Calculated properties

crystal & symmetry & functional & remark & computed difference between the lowest direct and fundamental band gaps (E$_{dir}$ − E$_{g}$) in DD-RSH-CAM [eV] \\
\hline
TiSnCl$_{6}$ & R3, #146 & DD-RSH-CAM with spin-orbit coupling & - & 0.12 \\
LiCaCuSiS$_{4}$ & I$\bar{4}$, #82 & DD-RSH-CAM with spin-orbit coupling & - & 0.00 \\
SrPdH$_{4}$ & C2/c, #15 & DD-RSH-CAM with spin-orbit coupling & - & 0.63 \\
RuIn$_{3}$ & P4$_{2}$/mnm, #136 & DD-RSH-CAM with spin-orbit coupling & - & 0.54 \\
CaMg$_{2}$AsP & P3m1, #156 & DD-RSH-CAM with spin-orbit coupling & - & 0.75 \\
TlNbO$_{2}$F$_{2}$ & Cc, #9 & DD-RSH-CAM with spin-orbit coupling & - & 0.03 \\
rutile GeO$_{2}$ & P4$_{2}$/mnm, #136 & DD-RSH-CAM with spin-orbit coupling & - & 0.00 \\
CuAl$_{2}$Si$_{2}$As$_{5}$ & C2, #5 & DD-RSH-CAM with spin-orbit coupling & - & 0.20 \\
Mg$_{2}$AlF$_{7}$ & P$\bar{1}$, #2 & DD-RSH-CAM & - & 0.00 \\
NaAsS2 & Cc & DD-RSH-CAM with spin-orbit coupling & - & 0.00 \\
K$_{3}$TeSeSCl & Pm, #6 & DD-RSH-CAM with spin-orbit coupling & - & 0.23 \\
Sr$_{2}$PaP$_{3}$ & C2/c, #15 & DD-RSH-CAM with spin-orbit coupling & - & 0.21 \\
KTmO2 & P63/mmc & DD-RSH-CAM & 4f levels left out & 0.00 \\
ZnGeN$_{2}$ & I$\bar{4}$2d, #122 & DD-RSH-CAM with spin-orbit coupling & - & 0.00 \\
Al$_{3}$AsSe$_{3}$ & R3m, #160 & DD-RSH-CAM with spin-orbit coupling & - & 0.19 \\
BeSi$_{2}$S & R3m, #160 & DD-RSH-CAM & - & 1.15 \\
BiAsO$_{3}$ & P2$_{1}$/c, #14 & DD-RSH-CAM with spin-orbit coupling & - & 0.08 \\
Bi$_{2}$O$_{3}$ & Pbca, #61 & DD-RSH-CAM with spin-orbit coupling & - & 0.00 \\
SrYAlTiO6 & R3 & DD-RSH-CAM with spin-orbit coupling & - & 0.06 \\
ordered Mg$_{0.2}$Cd$_{0.8}$S & I$\bar{4}$, #82 & DD-RSH-CAM with spin-orbit coupling & - & 0.00 \\
YAgTe2 & P3m1 & DD-RSH-CAM with spin-orbit coupling & - & 0.81 \\
NaVCl$_{6}$ & C2/c, #15 & DD-RSH-CAM & - & 0.00 \\
Cu$_{2}$BeTiSe$_{4}$ & P$\bar{4}$2m, #111 & DD-RSH-CAM with spin-orbit coupling & - & 0.30 \\
NdLuSc2O6 & Ibca & DD-RSH-CAM & 4f levels left out & 0.09 \\
MgBe$_{4}$TeSe$_{4}$ & I$\bar{4}$, #82 & DD-RSH-CAM with spin-orbit coupling & - & 0.43 \\
rocksalt SrTe & - & DD-RSH-CAM with spin-orbit coupling & - & 0.86 \\
Cs$_{6}$Ta$_{5}$ReOCl$_{4}$F$_{30}$ & P1, #1 & DD-RSH-CAM with spin-orbit coupling & - & 0.00 \\
KAuS & Cmcm, #63 & DD-RSH-CAM with spin-orbit coupling & - & 0.24 \\
brannerite-type CdV$_{2}$O$_{6}$ & C2/m, #12 & DD-RSH-CAM with spin-orbit coupling & - & 0.06 \\
magnesite (MgCO3) & R-3c & DD-RSH-CAM & - & 0.39 \\
Cs$_{2}$SnTe$_{4}$ & C2, #5 & DD-RSH-CAM with spin-orbit coupling & - & 0.17 \\
Cu$_{2}$CdSiSe$_{2}$S$_{2}$ & C2, #5 & DD-RSH-CAM with spin-orbit coupling & - & 0.00 \\